gas-phase dissociative ionization e⁻ + GaH(OMe) → Ga(OMe) + H⁺ + 2 e⁻; ωB97M-V//ωB97X-D3(BJ) (remark: not checked against measurements); thermochemical threshold Eth(0 K): 14.44 eV
ion-pair production in the gas phase (e + ScCl2(NCO) → ScCl(NCO)⁺ + Cl⁻ + e); PBE0-D3(BJ)//ωB97X-D3(BJ) (remark: not checked against measurements); thermochemical threshold Eth(0 K): 8.52 eV
gas-phase dissociative ionization e⁻ + CuF(vtms) → CuF⁺ + SiMe3(vinyl) + 2 e⁻, vtms: vinyltrimethylsilane; PBE0-D3(BJ)//ωB97X-D3(BJ) (remark: not checked against measurements); thermochemical threshold Eth(0 K): 12.33 eV
ion-pair production in the gas phase (e + TaO2Cl → TaO2⁺ + Cl⁻ + e); B2GP-PLYP-D3(BJ)//ωB97X-D3(BJ) (remark: not checked against measurements); thermochemical threshold Eth(0 K): 9.61 eV
dissociative electron ionisation of an isolated GeFCl2 molecule into GeCl2⁺, atomic fluorine and 2 outgoing electrons; ωB97M-V//ωB97X-D3(BJ) (remark: not checked against measurements); thermochemical threshold Eth(0 K): 13.24 eV
the gas-phase dissociative electron attachment e⁻ + SnMe3(CH2Ph) → SnMe2(CH2Ph) + CH3⁻; B2GP-PLYP-D3(BJ)//ωB97X-D3(BJ) (remark: not checked against measurements); thermochemical threshold Eth(0 K): 2.92 eV
gas-phase ion-pair formation e⁻ + HfCpMe2 → HfCpMe⁺ + CH3⁻ + e⁻; PBE0-D3(BJ)//ωB97X-D3(BJ) (remark: not checked against measurements); thermochemical threshold Eth(0 K): 9.10 eV
gas-phase dissociative ionization e⁻ + IrCp(NH3) → IrCp + NH3⁺ + 2 e⁻; ωB97M-V//ωB97X-D3(BJ) (remark: not checked against measurements); thermochemical threshold Eth(0 K): 11.70 eV
dissociative electron ionisation of isolated SiF2(NH3) (products: SiF2, NH3⁺, 2 e⁻); r²SCAN-D4//ωB97X-D3(BJ) (remark: not checked against measurements); thermochemical threshold Eth(0 K): 10.67 eV
the gas-phase dissociative ionization e⁻ + ZnMe(NSi2H6) → ZnMe + NSi2H6⁺ (rearranged) + 2 e⁻; ωB97M-V//ωB97X-D3(BJ) (remark: not checked against measurements); thermochemical threshold Eth(0 K): 9.81 eV
dissociative ionization of gaseous IrHF2 into IrHF + F⁺ + 2 e⁻ by electron impact; ωB97M-V//ωB97X-D3(BJ) (remark: not checked against measurements; a ground state's spin is unsure); thermochemical threshold Eth(0 K): 22.12 eV
process AlBr(g) + e⁻ → Al⁺(g) + Br(g) + 2e⁻; B2GP-PLYP-D3(BJ)//ωB97X-D3(BJ) (remark: not checked against measurements); thermochemical threshold Eth(0 K): 10.36 eV